Simulation summary

Compound & Symmetry & System & Method & Remark & Result & measured \\
\hline
crystal of MoS$_{2}$ grown at anion share 0.85 and a temperature of 1100 °C, with niobium doping of 10^20.32 per cm³ & - & - & HSE06 defect energies with mass action & in holes, at the solubility limit & log₁₀(doping limit/cm⁻³) 20.67 & - \\
Ce$_{7}$N$_{8}$Te$_{2}$ & C2/m & - & r²SCAN+rVV10 & - & E$_{form}$ -1.72 eV/atom & - \\
V$_{8}$Pt & P-3m1 & - & DFT (PBE) & - & calculated density 8.19 g/cm3; ΔE vs. competing phases 29 meV/atom; atomisation energy per atom 5.59 eV/atom; DOS at E$_{F}$ 1.09 per eV per atom & - \\
lanthanum lutetium oxide & R3c & - & HSE06 hybrid DFT & - & calculated E$_{g}$^dir 5.85 eV & LaLuO3 (perovskite, Pnma): optical gap = 5.6 eV \\
Ag$_{4}$O(SeO$_{4}$) & I-4 & - & r2SCAN meta-GGA & - & volume per atom 15.9 Å^3/atom & - \\
HF/TFA (280 °C, 3000 Pa) & - & - & B3LYP-D3(BJ) saddle energies with OrbMol vibrations in Eyring rates & the pressure is the additive's, beside 1,000 Pa of HF & fraction of the nitride etch rate due to the additive 0.78; log₁₀[ER_nitride/(nm/min)] -1.95; log10 of the nitride selectivity 3.14 & - \\
La$_{3}$Ni$_{4}$B$_{4}$C$_{3}$ & I4/mmm & - & r2SCAN meta-GGA & - & calculated density 6.72 g/cm3; ΔE vs. competing phases 41 meV/atom; atomisation energy per atom 6.00 eV/atom; DOS at E$_{F}$ 0.34 per eV per atom & - \\
Li$_{2}$ZnO$_{2}$ & P4$_{2}$/nmc & - & r2SCAN meta-GGA & - & calculated density 3.86 g/cm3; ΔE vs. competing phases 43 meV/atom; atomisation energy per atom 3.88 eV/atom & - \\
CaThGe$_{3}$ & Immm & - & r2SCAN meta-GGA & - & E$_{form}$ -0.70 eV/atom & - \\
CoNiGa$_{2}$Ge & P3m1 & - & DFT (PBE) & - & E$_{form}$ -0.30 eV/atom & - \\
SiO2: α-quartz with 1 N and 2 Si added, and 1 O removed, in charge state −1, structure 9ffeb9 & - & - & PBEsol & - & ΔE vs. initial structure -5.76 eV & - \\
Ba$_{2}$EuPt$_{2}$ & P-3m1 & - & DFT (PBE) & - & max. atomic moment 6.63 μB; magnetization 0.00 T; magnitude of the spin polarization at the Fermi level 0.0 %; energy by which FM order is favored over the best competing order -1 meV per magnetic atom & - \\
FeBrCl & P222$_{1}$ & - & r²SCAN+rVV10 & - & magnetic moment per atom 0.00 μB per atom & - \\
ThAuAs & P4/nmm & (110) surface & r²SCAN+rVV10 & - & surface formation energy 1.11 J/m2 & - \\
Ti$_{5}$(CN$_{2}$)N$_{5}$ & Pmmm & - & r2SCAN meta-GGA & - & E$_{form}$ -1.32 eV/atom & - \\
Ta2NbCl7 & I4/mmm & - & DD-r²SCANH with spin-orbit coupling & - & calculated bandgap 1.64 eV & - \\
Rb$_{2}$Pd$_{2}$Pt & C2/m & - & r2SCAN meta-GGA & - & E$_{form}$ -0.05 eV/atom & - \\
ZnGeP$_{2}$S$_{6}$ & P-31c & - & r2SCAN meta-GGA & - & volume per atom 22.0 Å^3/atom & - \\
Mo$_{2}$N$_{3}$ & P-6m2 & (0001) surface & r²SCAN+rVV10 & - & workfunction 7.09 eV & - \\
TlBiMoO$_{6}$ & Fmm2 & - & r²SCAN+U & - & calculated bandgap 1.81 eV & - \\
NdMnSbO & P4/nmm & - & r2SCAN meta-GGA & - & volume per atom 20.9 Å^3/atom & - \\
monoclinic Cl₆K₃Rh & P2₁/c & - & HSE06 hybrid DFT & - & calculated bandgap 3.57 eV & - \\
LiRhO2 & Fd-3m & interstitial H & the study of a defect (r²SCAN, against HSE06's band edges) & - & ΔE$_{f}$ of the defect at midgap under optimal growth conditions for its formation 1.66 eV; formation energy of interstitial H⁺ with the Fermi level at the valence band maximum -0.18 eV & - \\
MgRhIrSi$_{2}$ & P4/nmm & - & r2SCAN meta-GGA & - & magnetic moment per atom 0.00 μB per atom & - \\
In$_{3}$SnI$_{5}$ & P-3m1 & - & r²SCAN+rVV10 & - & volume per atom 41.4 Å^3/atom & - \\
chalcopyrite magnesium silicon arsenide & - & - & r2SCAN meta-GGA & - & volume per atom 23.4 Å^3/atom & - \\
LiScRuGe & F-43m & (111) surface & r2SCAN meta-GGA & - & surface formation energy 0.95 J/m2 & - \\
stack of Pt$_{3}$Sn on iridium on rhenium (0001) at 250 °C under a strain of +1% & - & - & RPBE harmonic vibrations & - & C-O stretch freq. (CO, top site) 2058 cm-1 & - \\
thallium monochloride & Cmcm & - & r²SCAN+rVV10 & - & E$_{form}$ -1.20 eV/atom & TlCl (Pm-3m): formation enthalpy = -204.1 kJ/mol (298 K) \\
Ca$_{3}$O$_{2}$(OH)$_{2}$ & R-3m & - & HSE06 hybrid DFT & - & calculated bandgap 5.94 eV & - \\
KLa$_{2}$H$_{2}$S$_{2}$ & R-3m & - & r2SCAN meta-GGA & - & volume per atom 23.1 Å^3/atom & - \\
Si: silicon with 3 B added and 4 Si removed, in charge state −1, structure e8cfba & - & - & PBEsol & - & ΔE vs. initial structure 0.12 eV & - \\